Simulation summary

At the ωB97X-D3(BJ) level, the transition state of the gas-phase ligand exchange Rh(hfac)(CO)2 + SiH2Cl2 → RhH(CO)2 + SiHCl2OC(CF3)(CHC(CF3)(O)) (singlet path; hfac: hexafluoroacetylacetonate) shows an imaginary frequency magnitude of 34 1/cm, a length of the additional Rh-Si bond between the two reactants of 2.98 Å, a Mayer bond order (MBO) of the additional Rh–Si bond linking the reactants of 0.18 and a Hirshfeld charge of the first reactant fragment of 0.17 e.

At the ωB97X-D3(BJ) level, the SiH2I2 + BBr3 → SiHBrI2 + BHBr2 ligand-exchange transition state in the gas phase (on the singlet potential energy surface) shows an imaginary frequency magnitude of 119 1/cm, a length of the additional Si-B bond between the two reactants of 2.54 Å, a Mayer bond order (MBO) of the additional Si–B bond linking the reactants of 0.12 and a Hirshfeld charge of the first reactant fragment of 0.13 e.

At the ωB97X-D3(BJ) level, the transition state of the gas-phase protolysis MoH2Cp2 + CH3CH2OH → MoH(CH3CH2O)Cp2 + H2 (on the singlet potential energy surface) shows an imaginary frequency magnitude of 1375 1/cm, a length of the additional Mo-H bond between the two reactants of 2.42 Å, a Mayer bond order (MBO) of the additional Mo–H bond linking the reactants of 0.14 and a Hirshfeld charge of the first reactant fragment of 0.30 e.

At the ωB97X-D3(BJ) level, the transition state of the gas-phase reaction MoH2Cp2 + SiH(NH2)3 → MoH3Cp + Si(NH2)3(cyclo[CHCHCHCHCH]) (singlet path; second reactant: a molecular model of a hydride on nitride; surface modeled: silicon nitride) (remark: another of the model's groups binds in the highest saddle, which may lie too low) shows an imaginary frequency magnitude of 165 1/cm, a length of the additional Mo-Si bond between the two reactants of 2.60 Å, a Mayer bond order (MBO) of the additional Mo–Si bond linking the reactants of 0.41, a length of the additional Mo-N bond between the two reactants of 2.24 Å, a Mayer bond order (MBO) of the additional Mo–N bond linking the reactants of 0.43 and a Hirshfeld charge of the first reactant fragment of -0.15 e.

According to ωB97X-D3(BJ), the transition state of the gas-phase abstraction Ir(acac)3 + CH3 → Ir(CH3C(O)CHC(CH2)O)(acac)2 + CH4 (doublet path; acac: acetylacetonate) has an imaginary frequency magnitude of 1705 1/cm, a Hirshfeld charge of the first reactant fragment of -0.01 e and a net spin population on the first reactant fragment of 0.46.

According to B3LYP-D4/C-PCM, the first transition state in the aqueous cleavage of the Ti-N bond of Ti(NH2)3-NHTi(NH2)3 (a cluster model of a nitrogen-rich nitride of Ti) by H3PO4 (3 further explicit waters, etchant at 1 mol/L, a path on which the metal first binds the new group; at this point: Ti-O forms) has an imaginary frequency magnitude of 56 1/cm and a ∠(forming bond, bond to LG) of 85 degrees.

According to B3LYP-D4/C-PCM, the second transition state in the aqueous cleavage of the Hf-O bond of Hf(OH)3-OTi(OH)3 (a cluster model of doped or mixed HfO2) by HF with H3O⁺ (3 further explicit waters, etchant at 1 mol/L, its parts already together, a path on which the metal first binds the new group; at this point: 2 H transfers) has an imaginary frequency magnitude of 579 1/cm.

According to ωB97X-D3(BJ), the transition state of the gas-phase insertion Pt(CH3)3Cp + SiF2 → Pt(SiF2CH3)(CH3)2Cp (on the singlet potential energy surface) (remark: spin-contaminated) has an imaginary frequency magnitude of 127 1/cm, a Hirshfeld charge of the first reactant fragment of 0.06 e and a magnitude of the summed atomic spin populations of the first reactant of 0.57.

At the B3LYP-D4/C-PCM level, the first transition state in the aqueous cleavage of the In-O bond of In(OH)2(H2O)-OZn(OH)(H2O)2 (a cluster model of an oxide of In, Ga, Zn or Sn, such as IGZO or ITO) by F⁻ (3 further explicit waters, etchant at 1 mol/L, a path on which the metal first binds the new group; at this point: In-F forms) shows an imaginary frequency magnitude of 81 1/cm, an In···F distance for the bond being formed of 2.736 Å and a ∠(forming bond, bond to LG) of 93 degrees.

According to ωB97X-D3(BJ), the TS of the protolysis WF6(g) + CH3SH(g) → W(CH3S)F5(g) + HF(g) (on the singlet potential energy surface) has an imaginary frequency magnitude of 491 1/cm and a Hirshfeld charge of the first reactant fragment of -0.16 e.

At the ωB97X-D3(BJ) level, the transition state of the gas-phase ligand exchange Mo(CH2CHCH2)Cp(CO)2 + SiCl4 → MoCpCl(CO)2 + SiCl3CH2CHCH2 (on the singlet potential energy surface) shows an imaginary frequency magnitude of 117 1/cm, a length of the additional C-Cl bond between the two reactants of 2.54 Å, a Mayer bond order (MBO) of the additional C–Cl bond linking the reactants of 0.24 and a Hirshfeld charge of the first reactant fragment of 0.43 e.

At the ωB97X-D3(BJ) level, the transition state of the gas-phase oxidative addition Ir(Me-amd)(CO) + CH3OH → IrH(Me-amd)(CH3O)(CO) (singlet path; Me-amd: N,N'-dimethylacetamidinate) shows an imaginary frequency magnitude of 1163 1/cm and a Hirshfeld charge of the first reactant fragment of 0.08 e.

According to ωB97X-D3(BJ), the transition state of the gas-phase abstraction Nb(CH3O)5 + O → Nb(CH3O)4(HCHO) + OH (triplet path) has an imaginary frequency magnitude of 543 1/cm, a length of the additional Nb-O bond between the two reactants of 2.20 Å, a Mayer bond order (MBO) of the additional Nb–O bond linking the reactants of 0.51, a length of the additional O–O bond between the two reactants of 2.27 Å, an O-O Mayer index, additional bond between the reaction partners of 0.22 and a Hirshfeld charge of the first reactant fragment of 0.18 e.

At the ωB97X-D3(BJ) level, the transition state of the gas-phase oxidative addition Ir(Me-amd)(CO) + H2O → IrH(Me-amd)(OH)(CO) (singlet path; Me-amd: N,N'-dimethylacetamidinate) shows an imaginary frequency magnitude of 1146 1/cm and a Hirshfeld charge of the first reactant fragment of 0.07 e.

According to ωB97X-D3(BJ), the transition state of the gas-phase protolysis Ru(CH3)Cp(CO)2 + CH3CH2OH → Ru(CH3CH2O)Cp(CO)2 + CH4 (on the singlet potential energy surface) has an imaginary frequency magnitude of 1029 1/cm, a length of the additional Ru-H bond between the two reactants of 1.88 Å, a Mayer bond order (MBO) of the additional Ru–H bond linking the reactants of 0.18 and a Hirshfeld charge of the first reactant fragment of 0.20 e.

At the ωB97X-D3(BJ) level, the TS of the protolysis Ga(CH3O)(CH3)2(g) + CH3OH(g) → Ga(CH3O)2(CH3)(g) + CH4(g) (on the singlet potential energy surface) shows an imaginary frequency magnitude of 1389 1/cm, a length of the additional Ga-H bond between the two reactants of 1.86 Å, a Mayer bond order (MBO) of the additional Ga–H bond linking the reactants of 0.13 and a Hirshfeld charge of the first reactant fragment of 0.05 e.

According to ωB97X-D3(BJ), the TaF5 + SiCl(CH3)3 → TaClF4 + SiF(CH3)3 ligand-exchange transition state in the gas phase (on the singlet potential energy surface) has an imaginary frequency magnitude of 189 1/cm and a Hirshfeld charge of the first reactant fragment of -0.16 e.

At the ωB97X-D3(BJ) level, the transition state of the gas-phase abstraction Sb(N(CH3)2)3 + NH2 → Sb(CH3NCH2)(N(CH3)2)2 + NH3 (doublet path) shows an imaginary frequency magnitude of 866 1/cm, a Hirshfeld charge of the first reactant fragment of 0.10 e and a net spin population on the first reactant fragment of 0.39.

At the ωB97X-D3(BJ) level, the TS of the protolysis BBr2Cl(g) + HCl(g) → BBrCl2(g) + HBr(g) (on the singlet potential energy surface) shows an imaginary frequency magnitude of 908 1/cm and a Hirshfeld charge of the first reactant fragment of -0.12 e.

At the ωB97X-D3(BJ) level, the transition state of the gas-phase abstraction Ru(acac)2(CO)2 + OH → Ru(CH3C(O)CHC(CH2)O)(acac)(CO)2 + H2O (doublet path; acac: acetylacetonate) shows an imaginary frequency magnitude of 1288 1/cm, a Hirshfeld charge of the first reactant fragment of 0.13 e and a net spin population on the first reactant fragment of 0.37.

According to B3LYP-D4/C-PCM, the first TS in the Hf-O bond-breaking reaction of H2PO4⁻(aq) with the HfO2 model cluster Hf(OH)3-OHf(OH)3 (3 further explicit waters, etchant at 1 mol/L, a path on which the metal first binds the new group; at this point: Hf-O forms) has an imaginary frequency magnitude of 68 1/cm and a Hf···O distance for the bond being formed of 3.200 Å.

According to ωB97X-D3(BJ), the transition state of the gas-phase protolysis WBr5 + HCOOH → W(HCOO)Br4 + HBr (doublet path) has an imaginary frequency magnitude of 69 1/cm, a Hirshfeld charge of the first reactant fragment of 0.01 e and a net spin population on the first reactant fragment of 1.00.

At the ωB97X-D3(BJ) level, the transition state of the gas-phase protolysis Ir(cod)Cp + N2H4 → Ir(NH2NH)(cod) + CpH (singlet path; cod: 1,5-cyclooctadiene) shows an imaginary frequency magnitude of 569 1/cm and a Hirshfeld charge of the first reactant fragment of 0.08 e.